Crystal & Space group & Case & Method & Computed E_gap [eV] \\
\hline
cubic TiHfAlKO6 & F-43m, cubic & - & HSE06 & 0.00 \\
monoclinic ordered Sn0.25Ge0.75S0.5Te0.25Se0.25 & Cm, monoclinic & - & HSE06 & 0.31 \\
trigonal Al2Ga2NP3 & P3m1, trigonal & - & HSE12s & 0.91 \\
Ta2CN & P-3m1 & - & r²SCAN & 0.00 \\
antiperovskite InSc3N & Pm-3m, cubic & under 3 GPa & HSE06 & 0.00 \\
monoclinic GaKSiS4 & C2, monoclinic & - & HSE06 & 4.15 \\
monoclinic CaSeO3 & P2_1/c, monoclinic & biaxially strained by +1.5% in the (010) plane & GGA-PBEsol & 4.19 \\
Pb2H3Br & P-3m1 & - & HSE06 & 0.00 \\